Computed values

[r2SCAN-D4//ωB97X-D3(BJ)] gas-phase ligand-exchange reaction MoOF4 + Al(CH3)2Cl → MoOClF3 + Al(CH3)2F (remark: not checked against measurements): enthalpy change from reactants to products at 298 K = -2.7 kJ mol⁻¹
[RPBE//r2SCAN+rVV10] amorphous SiO2 with 4.1 OH per nm², etch step (*O)3SiCl + HF(g) → (*O)2SiClF + *OH (HF breaking the Si-O back bond), at the Si that starts bonded to O at 1.61, O at 1.63, O at 1.64 and Cl at 2.01 Å, whose 1.64 Å bond breaks, 1.45 nm² cell (remark: r2SCAN+rVV10 missed its lab check on barriers; one patch of a glass that a learned potential made; one site of one small amorphous model; the surface is metastable, as it has a lower form): activation energy from the adsorbed state = 1.46 eV, E_TS (relative to separated reactants) = 1.11 eV, reverse activation energy = 2.28 eV
[DFT-r2SCAN] amorphous InGaZnO4 of low density (5.53 g/cm³), O atom (bonded to 2 Ga and 1 Zn; 3.18 Å from the defect) at an O vacancy (charge 0; the missing O was bonded to 1 In, 2 Ga and 1 Zn; nearest metals Zn at 1.5 Å, Ga at 1.7 Å, Ga at 2.3 Å, In at 2.4 Å and Ga at 3.7 Å) (remark: such values missed their lab check; a learned potential made the glass): ¹⁷O quadrupolar coupling constant C_Q = 5.28 MHz, electric field gradient asymmetry parameter = 0.76
[RPBE on rescaled rev-vdW-DF2 geometries] substitutional Sb at the Mo site 3.1 Å below the Si-terminated (112) surface of tetragonal MoSi2 (remark: the same calculation in rev-vdW-DF2 missed its lab check on pure metals; metastable, as a structure with a displaced host atom lies lower): ΔE for host + SbH3(g) → host with Sb in place of one Mo + 3/2 H2(g) + Mo(s) = 3.54 eV, seg. energy (ref. like site at depth 5.0 Å, negative favors this site) = -1.00 eV
[RPBE-D3//r2SCAN+rVV10] AlH3(NMe3) adsorbed on hydroxylated α-Al2O3(0001), with 15.3 bridging OH per nm², adsorbed as the whole molecule, 0.73 per square nanometre (remark: not checked against measurements): E_ad (negative values indicate attraction to the surface) = -1.03 eV
[DFT-PBEsol] W_6 on clean tetragonal W2N(001) (β-Mo2N structure) (remark: the surface is metastable, as it has a lower form; the same calculation in r2SCAN+rVV10 missed its lab check; reactions weren't searched for, so a lower one may exist): energy of the surface-bond-breaking configuration relative to the lowest-energy intact configuration = -4.21 eV
[rev-vdW-DF2 with HSE06 band edges] rhombohedral Bi2Te3 [R-3m], interstitial F atom, atoms exchanged with reservoirs of the pure elements (remark: a lower state may be missing; not checked against measurements): defect formation enthalpy with the Fermi energy at midgap = -2.18 eV, stable charge state q at midgap E_F = -1 e
[PBEsol ΔSCF on r2SCAN+rVV10 geometries] bare (010) surface of NiSi (space group Pnma, b < a and b < c), Cl atom (bonded to Mo) of intact adsorbed MoOCl4, surface coverage 0.89 nm⁻² (remark: its lab check passed, but had no case like this; the thin slab distorts; the surface is metastable, as it has a lower form; at best metastable, as a reacted form is lower; a charge-transfer final state, so the main line may lie higher): BE(Cl 2p3/2) relative to the Fermi edge with single-line experimental calibration = 197.59 eV
[ωB97M-V//ωB97X-D3(BJ)] gaseous B(SH)2, name: bis(sulfanyl)boron: proportion of B 2p character in the vertically ionised molecular orbital = 45 %, proportion of B 2s character in the vertically ionised molecular orbital = 20 %, proportion of S 3p character in the vertically ionised molecular orbital = 17 %, weight of the vertical-ionisation hole orbital outside the span of the occupied free-atom shells = 12 %, root-mean-square radius of the orbital emptied on vertical ionisation = 1.7 angstrom
[DFT-PBEsol] substitutional titanium on the hafnium site in a monoclinic HfO2(010) capacitor with two Mo(110) electrodes and 5.6 extra oxygen atoms per square nanometer, in monoclinic HfO2, 3.2 Å from the outermost electrode layer at interface 1, site with 7 O nearest neighbours, areal density 9.4×10¹³ cm⁻² (remark: one site in one model; not checked against measurements): formation energy at the electrode's Fermi level (against hcp Ti and hcp Hf) = 1.28 eV
[r2SCAN+rVV10//rev-vdW-DF2] surface reaction SiH2OC(CH3)(CHC(CH3)(O))(ads) → acac(ads) + SiH2(ads) on IrSi(011) with Si termination (lattice parameters b < a < c), acac: acetylacetonate (remark: the same calculation in rev-vdW-DF2 missed its lab check; the saddle is mainly another motion than the bond's breaking): transition-state energy relative to the adsorbed reactant = 1.31 eV
[DFT-PBEsol] B at the Σ13 (431)[-111] symmetric tilt grain boundary in bcc Mo, solute coverage of one atom per 1.01 nm² (remark: only its sign in r2SCAN was checked against measurements): Rice-Wang change in work of separation per solute atom, solute left in its as-cleaved position (negative if embrittling) = 0.64 eV
[DFT-HSE06] beta-Si3N4 [P63/m], B on Si's site, net spin 1 μB at charge 0 and 0 μB at charge -1 (remark: such energies were too low in their lab check): vertical emission energy for radiative capture of an electron by the defect in charge state 0 = 4.00 eV, vertical excitation energy from the VBM to the defect level, initial charge state 0 = 1.77 eV
[DFT (LDA)] polar Pca2₁ ZrO2 with cation-site La and anion-site Cl fractions of 3.12% and 1.56% respectively, cell and ions relaxed to zero stress, single Zr31LaO63Cl SQS cell, single-domain state, 1 along the long axis, 3 along P measured from the fluorite phase (remark: not checked against measurements): C11 = 378 GPa, C22 = 370 GPa, C33 = 355 GPa, C23 = 127 GPa, C13 = 118 GPa, C12 = 159 GPa
[r2SCAN-D4//ωB97X-D3(BJ)] gas-phase dissociation InMe(dmae) → InMe + dmae, dmae: 2-dimethylaminoethoxo (remark: not checked against measurements): ΔE_diss(0 K) = 2.25 eV
[HISS] nitrogen incorporated in place of oxygen in an amorphous In-Zn-O network (In-to-Zn ratio of 1 to 5), E_F = CBM, chemical-potential references ½N2, ½O2 (remark: a learned potential made the glass; not checked against measurements, and a related check on crystals missed): site-to-site variation (standard deviation) of ΔH_f for the defect with charge +1 = 0.44 eV, site-to-site variation (standard deviation) of ΔH_f for the defect with charge -1 = 0.25 eV
[r2SCAN+rVV10] bilayer of α-In2Se3-type Ga2Se3 (fourfold side down) in AbBcA AcCbA stacking, bottom-up stacking notation, uppercase anions (remark: not checked against measurements): energy relative to AbBcA BaAcB stacking = 76.32 meV per unit cell, interlayer distance between facing atomic planes = 3.959 angstrom, Δφ (electrostatic potential in vacuum, above minus below) = -2513.0 mV
[RPBE//rev-vdW-DF2] the reaction star-C4* → CCC* + C* on Si-terminated tetragonal WSi2(112), star-C4: three bare carbon atoms around a fourth (remark: not checked against measurements; the surface itself rearranges): ΔE_r (each adsorbed species calculated separately) = -0.52 eV
[DFT-PBEsol] Sb substituting for Si at the coincidence interface of tetragonal MoSi2(110) with β-Si3N4(0001), one solute atom per 0.53 nm², matched at 3:1 surface cells, rotated by 29.9°, Si3N4 strained by 3.1% and 2.8% (remark: not checked against measurements; an idealized interface, with no sites tried inside the Si3N4): E_seg at the most stable segregation site, relative to a substitutional site in bulk MoSi2 (negative if bound) = -1.47 eV
[r2SCAN ΔSCF] C [Fd-3m], complex formed by N at a substitutional site and B at a substitutional site, charge 0, atom: B with 3 C at 1.57 Å and 1 N at 1.60 Å, part of the defect (remark: such values missed their lab check, which had only other elements): B 1s BE shift referenced to the boron-on-carbon defect with charge -1 = 2.22 eV, initial-state contribution to the B 1s core-level shift relative to substitutional B on the C site in charge state -1 = 2.12 eV, core-hole screening contribution to the B 1s binding-energy shift with respect to substitutional B_C with charge -1 = 0.10 eV
[DFT-PBEsol] Ir6 on S-deficient monolayer MoS2 (freestanding, one S vacancy per 16 top S sites), most favorable adsorption geometry found, cluster unreacted with the surface (remark: the same calculation in r2SCAN+rVV10 missed its lab check): excess energy per atom relative to the bulk metal = 2.24 eV, cluster binding energy per atom with respect to atoms in vacuum (> 0 if bound) = 6.14 eV
[r2SCAN-D4//ωB97X-D3(BJ)] RuCl2(OH)(g) dissociating to RuCl2(g) and OH(g) (remark: not checked against measurements; a ground state's spin is unsure): ΔE_diss(0 K) = 2.76 eV
[DFT-PBEsol] intermetallic Li2PdAl [F-43m], after r2SCAN structural relaxation: Fermi velocity averaged over the Fermi surface = 9.20 ×10⁵ m/s
[rev-vdW-DF2] elementary step SiH3* + * → SiH2* + H* on C54-TiSi2(111) with Si termination (remark: not checked against measurements): ΔE_r (each adsorbed species calculated separately) = -0.19 eV
[DFT-HSE06] Si, complex formed by an interstitial H atom and Ag at a substitutional site, charge +1, spin 1/2, about C1 symmetry, nucleus: Si with 4 Si at 2.33 to 2.36 Å, 6.14 Å from the atom with the most spin (remark: the isotropic part lacks core polarization): ²⁹Si isotropic hf coupling (A_xx + A_yy + A_zz)/3 = -7.92 MHz, ²⁹Si anisotropic hyperfine parameter b (with A∥ = a + 2b) = -3.94 MHz
[r2SCAN with HSE06 band edges + a polaron self-interaction correction] monoclinic HfO2, Na substituting for Hf (remark: a charge may not be stable; the host's gap may be too narrow; the carriers probably lie mostly on the host's atoms): trap level E_t − E_v (3-/2-) = 1.65 eV, trap depth E_c − E_t (3-/2-) = 4.03 eV
[ωB97M-V//PBE0-D3(BJ)] gas-phase reaction CHCF → CCF + H: molar enthalpy of reaction at 298 K = 556.7 kJ mol⁻¹
[DFT-r2SCAN] ZrN [Fm-3m], dissolved Cu, rich limits set by the pure elements or spontaneous vacancies, ignoring other compounds (remark: not checked against measurements): equilibrium interstitial diffusion activation energy Q in the Zr-rich limit, measured from its lowest-energy site = 5.68 eV, equilibrium interstitial diffusion activation energy Q in the N-rich limit, measured from its lowest-energy site = 6.67 eV
[a collision-limit estimate on ωB97M(2)//PBE0-D3(BJ)] the gas-phase reaction GeH2F2 → GeH2F + F (remark: not checked against measurements): upper bound on log10(k∞/s⁻¹) at 200 °C = -42.1, upper bound on log10(k∞/s⁻¹) at 300 °C = -31.7, upper bound on log10(k∞/s⁻¹) at 400 °C = -24.4
[RPBE//rev-vdW-DF2] the reaction CCHC* → CHC* + C* on Rh(111) precovered with 13.9 O per nm², 1.01 nm² cell (remark: the surface itself rearranges; the layer rearranges into a higher form than its reference, and a lower one may exist; an adsorbed state may be short-lived; the saddle has no imaginary mode on a rigid slab; the barrier may be too low, as DFT didn't follow the whole path): transition-state energy relative to the adsorbed reactant = 1.92 eV
[ωB97M-V//ωB97X-D3(BJ)] the gas-phase dissociative electron attachment e⁻ + ZnMe(NEtMe) → ZnMe⁻ + NEtMe (remark: not checked against measurements): reaction threshold energy from thermochemistry at 0 K = 2.18 eV
[DFT-r2SCAN] interstitial H near the interface of pseudomorphic Al0.5Ga0.5N on GaN(0001), 5.3 Å into the GaN from interface 1, the Ga face, (0001), of GaN against Al0.5Ga0.5N, bonded to 1 N at charge +1, bonded to 3 Ga at charge -1, Fermi level at the VBM of GaN, against H2 molecules (remark: one site in one model; not checked against measurements): defect formation energy in charge state +1 = -0.16 eV, defect formation energy in charge state 0 = 2.93 eV, defect formation energy in charge state -1 = 4.42 eV